Calculated properties

orthorhombic Cs2AgNbS4 in Fddd by HSEsol => net magnetic moment μ 0.00 μB/atom
KCuZrS3 in Cmcm by r2SCAN+rVV10 => net magnetic moment μ 0.00 μB/atom
orthorhombic rubidium metatitanate in Cmce by HSE06 => net magnetic moment μ 0.00 μB/atom
monoclinic HoCrO4Br in C2/m by r2SCAN+U (remark: 4f moments left out) => net magnetic moment μ 0.00 μB/atom
rhombohedral La6UO12 in R-3 by HSE06 => net magnetic moment μ 0.00 μB/atom
rhombohedral BaSr2Au2 in R-3 by r²SCAN => net magnetic moment μ 0.00 μB/atom
trigonal barium antimonate in P-31m by HSE06 => net magnetic moment μ 0.00 μB/atom
triclinic Ti8O13 in P-1 by HSE06 => net magnetic moment μ 0.00 μB/atom